First-principles data

Formula & Space group & Case & Theory & Remark & Result \\
\hline
entrance-channel complex of gas-phase protonolysis, CoCl$_2$ + (CH$_3$)$_3$CNH$_2$ → Co((CH$_3$)$_3$CNH)Cl + HCl & - & on the quartet potential energy surface & ωB97X-D3(BJ) & - & H–Cl distance (bond formed in the reaction) 2.96 angstrom; Mayer bond order of the new H–Cl bond made by the reaction 0.03 \\
($\bar{1}$11)-oriented monoclinic HfO$_2$ after surface hydroxylation (2.3 × 10¹⁴ terminal and 2.3 × 10¹⁴ bridging OH groups/cm²) & - & N atom (in C6H18N3Sn; bonded to 2 C and Sn, and to Hf of the surface; one of 2 alike) of the adsorbed product of the step O-H* + Sn(NMe2)4 → O-Sn(NMe2)3* + HNMe2, coverage = 0.76/nm2 & PBEsol ΔSCF on r²SCAN+rVV10 geometries & not checked against measurements; the product may have lower forms & N 1s core-electron binding energy shift (ΔCEBE) relative to N attached to 2 C and one Sn in gaseous Sn(N(CH3)2)4 0.00 eV \\
gas-phase CH$_4$ activation by Ru(CH$_2$CHCHCH$_2$)(CO)$_2$ through oxidative addition to yield RuH(CH$_2$CHCHCH$_2$)(CH$_3$)(CO)$_2$ & - & - & ωB97M-V//ωB97X-D3(BJ) & this method missed its lab check on transition metals' reaction enthalpies; a species has a lower, rearranged form; the path may end in a higher isomer of the product & 298 K reaction enthalpy 30.5 kJ/mol; ΔG$_{rxn}$ (100 °C, 1 bar) 86.4 kJ/mol; ΔG$_{rxn}$ (200 °C, 1 bar) 101.4 kJ/mol; ΔG$_{rxn}$ (300 °C, 1 bar) 116.3 kJ/mol; ΔG$_{rxn}$ (400 °C, 1 bar) 130.8 kJ/mol \\
gold (Au) & Fm$\bar{3}$m & interstitial F atom, 1 bar F$_2$ atmosphere, in the absence of compound formation & r²SCAN & not checked against measurements & log10 of the equilibrium concentration of dissolved F in atoms per host atom at 400 °C -2.4; log10 of the equilibrium concentration of dissolved F in atoms per host atom at 800 °C -2.8 \\
TaN & P-6m2 & free-standing 1.3 nm thick (0001) film, 9 atomic layers, both faces Ta-terminated, with 6.7 O atoms/nm² adsorbed in an ordered layer on the top face, 300 K, current along [11-20] & PBEsol on rescaled r²SCAN geometries & not checked against measurements; a slightly lower magnetic state may exist & Sharvin conductance per unit width 7.98 G₀/nm; ballistic conductance normalised to cross-sectional area 0.478 ×10¹⁵ S/m²; ballistic G/A as a fraction of the bulk value 10.3; relative conductivity σ/σ$_{bulk}$ (constant-τ approximation, same τ for both) 9.86 \\
ordered Hf$_{0.5}$Zr$_{0.5}$O$_2$ & Pc & La-C pair ($\mathrm{La_{Zr}}$–$\mathrm{C_{O}}$), polar orthorhombic phase, Hf and Zr in alternate (001) planes, charge -1, on the O site with 2 Hf at 2.13 to 2.25 Å and 2 Zr at 2.13 to 2.26 Å, atom: C with 1 O at 1.57 Å, 2 Hf at 2.12 to 2.36 Å, 1 Zr at 2.13 Å and 1 La at 2.47 Å, part of the defect & r²SCAN & - & ground-state Bader charge of C -0.98 e \\
H-terminated Si(111) & - & reaction Cl(g) + H* → HCl(g) (abstraction by a radical) at a surface Si atom, computational cell spanning 1.15 nm^2 & r²SCAN+rVV10 & a state is metallic, and so sensitive to the k-mesh; other bonds change too & saddle-point distance R(Cl···H) of the bond formed in the reaction 1.96 angstrom; TS bond length of the scissile Si-H bond 1.54 angstrom; transition-state ν$_{imag}$ (lower bound) 337 cm^-1 \\
CdF2(111) & - & reaction Cd* + 2 F* + 2 CO(g) → Cd vacancy + CdF2(CO)2(g) at a top Cd atom (originally bonded to 7 F), 1.50 nm² cell & RPBE//r²SCAN+rVV10 & not checked against measurements & energy of the overall reaction per atom removed 2.30 eV \\
amorphous Si$_{44}$O$_{66}$ (SiOₓ, x = 1.5) & - & reaction Si-Si + H2 → Si-H + H-Si of one molecule with one Si-Si bond, at a representative 2.34 Å bond whose attacked Si binds 2 O and 2 Si and whose leaving Si binds 4 Si at 96°, 97° and 104° to the bond & PBE0-D3(BJ) on r²SCAN+rVV10 geometries & not checked against measurements; the glass is a bond-switching model & E(pre-reaction complex) − E(empty glass) − E(free molecule) 0.27 eV \\
V_Ga-H complex near the interface of Si$_3$N$_4$ on polar Al$_{0.25}$Ga$_{0.75}$N faces & - & within Al$_{0.25}$Ga$_{0.75}$N at 3.2 Å from interface 1, formed by Si$_3$N$_4$ and the metal-polar (0001) surface of Al$_{0.25}$Ga$_{0.75}$N & HSE & one site in one model; a metastable level; the defect moves or rebonds away from this site; includes a wider rearrangement of the stack; this method missed its lab check & (+4/+3) charge transition level above the VBM of Al$_{0.25}$Ga$_{0.75}$N 0.81 eV; (+3/+2) charge transition level above the VBM of Al$_{0.25}$Ga$_{0.75}$N 0.59 eV \\
polar orthorhombic (Pca21) Hf0.25Zr0.75O2 with Si on 6.25% of the cation sites & - & stress-free, one quasi-random Zr23Hf7Si2O64 cell & r²SCAN+rVV10 & not checked against measurements; a more distorted form of the stress-free polar phase is lower & a-axis length 5.295 angstrom; b lattice parameter 5.021 angstrom; c 5.047 angstrom \\
alpha-cristobalite SiO$_2$ (101) surface carrying 4.9 × 10¹⁴ single silanols/cm² & - & loss peak (mostly the O-H stretch of weakly hydrogen-bonded OH bonded to Si; the lower in wavenumber of 2 such) in the infrared difference spectrum (after less before, reacting groups only, field normal to the surface, 20 cm-1 line width) of the step O-H* + HfCp2Me2 → O-Hf(C5H5)2Me* + CH4, slab model with a cell area of 1.6 nm² & r²SCAN+rVV10 & not checked against measurements; the product may have lower forms & IR band strength lost per cell, taken as that of one line with the same peak amplitude 34 km/mol \\